formula	symmetry	case	method	remark	result
Al₃YN₄	#8	Zn on the Al site, an ordered alloy, on the 2a site with 4 N neighbours at a mean 1.96 Å	HSE06 hybrid DFT	the host's gap may be too narrow; not checked against measurements	(0/−) level relative to the valence band maximum 0.68 eV; (0/−) level's depth below the conduction band minimum 3.06 eV
Si on Mo's site in free-standing monolayer 2H-MoS2	-	-	r2SCAN+rVV10 + spin-orbit coupling	such values missed their lab check	(−/2−) level relative to the valence band maximum 1.80 eV; (−/2−) level's depth below the conduction band minimum -0.07 eV; CTL (-1/-2) w.r.t. vacuum -4.32 eV
indium gallium zinc oxide	#160	Li on the Ga site	r2SCAN with HSE06 band edges + a polaron self-interaction correction	the host's gap may be too narrow; the carriers probably lie mostly on the host's atoms	(−/2−) level relative to the valence band maximum 1.79 eV; (−/2−) level's depth below the conduction band minimum 1.24 eV
4H-silicon carbide	-	complex of the H interstitial and Cl on the C site, in its lowest form at each charge	DD-r2SCAN	not checked against measurements	(2+/+) level relative to the valence band maximum 2.34 eV; pressure dependence of the (+2/+1) level above EV, d(ET − EV)/dP 8 meV/GPa; d[EC − ε(+2/+1)]/dP -5 meV/GPa
yttrium adatom on a free-standing trigonal-prismatic (2H) MoTe₂ monolayer	-	-	HSE06 hybrid DFT	such values missed their lab check	(2+/+) level relative to the valence band maximum 0.24 eV; (2+/+) level's depth below the conduction band minimum 1.33 eV; CTL (+2/+1) w.r.t. vacuum -4.97 eV; (+/0) level relative to the valence band maximum 0.83 eV; (+/0) level's depth below the conduction band minimum 0.74 eV; CTL (+1/0) w.r.t. vacuum -4.38 eV
β-gallium(III) oxide	-	N on the O site, on the O site with 3 Ga neighbours at a mean 1.91 Å, net spin 1 μB at charge +2 and 0 μB at charge +1, in a metastable form at charge +1	HSE06 hybrid DFT	-	(2+/+) level relative to the valence band maximum 2.13 eV; (2+/+) level's depth below the conduction band minimum 2.08 eV
zinc-blende GaAs	F-43m	interstitial Au	r2SCAN with HSE06 band edges	a lower state may be missing; spin-orbit coupling matters here, and is left out; less sure for a partly filled d or f shell	(+/−) level relative to the valence band maximum 1.16 eV; (+/−) level's depth below the conduction band minimum 0.20 eV
substitutional Cl on the Se site in a freestanding puckered SnSe monolayer	-	-	r2SCAN+rVV10	depends on the cell's size; the same atoms are lower as another defect; one charge is never the lowest in HSE06 (negative U); such values missed their lab check	(0/−) level relative to the valence band maximum 0.96 eV; (0/−) level's depth below the conduction band minimum 0.43 eV; CTL (0/-1) w.r.t. vacuum -3.70 eV